Calculations on the (100) ordered Ba0.5Sr0.5RuO3 surface (space group I-42m) (8.3 Å slab) with HSE06 hybrid DFT (remark: doubtful) yield a calculated band gap of 0.7 eV.
Calculations on LaZnGe (space group Cmcm) with HSE06 hybrid DFT yield a calculated band gap of 0.0 eV.
With DFT-LDA, we obtain for a (10-10) slab of CrGe (chromium monogermanide) (space group P6/mmm) (14.3 Å slab) (remark: doubtful: it includes the strain energy of another functional's geometry) an E_surf of 2.1 J/m^2.
With r2SCAN meta-GGA, we obtain for BaRuPF (space group P4/nmm) a calculated band gap of 0.0 eV.
With HSE06 hybrid DFT, we obtain for the (101) Nb3B2 surface (space group P4/mbm) (4.3 Å slab) (remark: doubtful: it includes the strain energy of another functional's geometry) an E_surf of 3.6 J/m^2.
With rev-vdW-DF2, we obtain for the (11-20) BaZnGa surface (space group P6_3/mmc) (8.7 Å slab) a DOS near E_F (about ±0.2 eV) of 1.070 states/eV per atom.
With DFT (PBEsol), we obtain for a Bi substitutional on Te (site 2 of 3) in ordered Cd0.8Hg0.2Se0.4Te0.6 (space group Cm) (on 1 of 9 sublattice sites) a substitution energy of 1.3 eV.
Calculations on a neutral Rb-site vacancy (site 2 of 2) in Rb2TlInO4 (space group P2/m) (32-atom simulation cell, with respect to the elemental phases) with WC (remark: doubtful: it includes the strain energy of another functional's geometry) yield a formation energy of 3.1 eV.
With vdW-DF3-opt1, we obtain for TiRhGe (space group P6_3/mmc) (remark: doubtful: it includes the strain energy of another functional's geometry) an E_form of -0.8 eV per atom.
Calculations on Sc3TeSe (space group P21/m) with SevenNet-0 (machine-learned potential) yield an E_form of -1.1 eV per atom.
With HISS, we obtain for delta′-niobium(III) nitride a DOS near E_F (about ±0.4 eV) of 0.117 states/eV per atom.
Calculations on Cd substituting for Ag in Zr2AgIn (space group P4/mmm) (1 in 8) with r2SCAN+SOC (remark: doubtful: it includes the strain energy of another functional's geometry) yield a substitution energy of -0.2 eV.
Calculations on In substituting for Al (next to 4 Al, 2 Nb and 6 Ti) in Ti2NbAl3 (space group Cmmm) (1 in 18) with DFT (PBEsol) yield a DOS near E_F (about ±0.4 eV) of 0.683 states/eV per atom.
With DFT (PBEsol), we obtain for a neutral N interstitial in SrAgSi (space group I-4m2) (30-atom cell, from the pure elements) a formation energy of -1.1 eV.
With HSE06 hybrid DFT, we obtain for I substituting for Br in a sheet of YFBr2 (1 in 18) a calculated widest DOS gap near the Fermi level E_F of 4.551 eV and a calculated energy of the lowest unoccupied state relative to the highest occupied state of 4.551 eV.
Calculations on MoWSi6C8 (space group Amm2) with r2SCAN meta-GGA (remark: doubtful: the cells may be in different spin or electronic states, so their differences needn't come from the stated change) yield a mean interatomic distance between molybdenum and its 4 nearest neighbouring atoms of 2.035 Å.
With r2SCAN meta-GGA, we obtain for a neutral Pt interstitial in Sc6PtBi2 (space group P31m) (27-atom cell) a DOS near E_F (about ±0.4 eV) of 0.895 states/eV per atom.
Calculations on GdInS2 (space group R-3m) with r2SCAN+SOC yield a maximum local spin moment of 6.738 μB and a maximum absolute m_orb over all atomic sites of 0.002 μB.
With AM05, we obtain for the (001) surface of BaPtGa (space group P213) (3.4 Å film) (remark: doubtful) a DOS near E_F (about ±0.2 eV) of 0.752 states/eV per atom.
Calculations on CuAl2O4 (space group Fd-3m) with r2SCAN+rVV10 yield a total magnetization of the cell of 8 μB and a maximum local spin moment of 0.673 μB.
Calculations on Ru2ZnO6 (space group P4_2/mnm) with DFT (PBEsol) (remark: without LO-TO splitting) yield a highest Γ-point phonon frequency of 726 cm^-1.
Calculations on Sc2PdGa3 (space group P6_3/mmc) with PET-OMat-S (machine-learned potential) yield a bulk modulus B_0 of 96 GPa.
Calculations on the (100) YBiV2O8 surface (space group I-4m2) (3.6 Å slab) with SOGGA yield an E_vac − E_CBM of 3.7 eV.
Calculations on the (110) HfZr2Cu surface (space group P4/mmm) (4.4 Å slab) with optB88-vdW yield a WF of 4.0 eV.